Formula	Symmetry	Case	Theory	Result
Nb2NiPt	Pmm2, No. 25	pressurized to 2 GPa	SOGGA11	computed band gap 0.00 eV
TaWCo9Cu	R3m	-	GGA-PBEsol	density of states within about 0.4 eV of the Fermi level 1.074 states/eV per atom; spin polarisation near the Fermi level -44.50 %; shear modulus (Hill average) 110.3 GPa; Young's modulus (Hill average) 289.4 GPa; elastic constant C11 418.6 GPa; elastic constant C12 197.1 GPa
NbS	P-6m2, No. 187	-	MACE-MPA-0 (machine-learned potential)	formation energy -1.00 eV/atom
ordered Mg0.8Zn0.2Se	R-3m, No. 166	-	SevenNet-l3i5 (machine-learned potential)	elastic constant C44 17.64 GPa; Poisson's ratio (Hill average) 0.379; longitudinal speed of sound in a polycrystal 4.472 km/s; transverse speed of sound in a polycrystal 1.975 km/s; elastic Debye temperature 242.0 K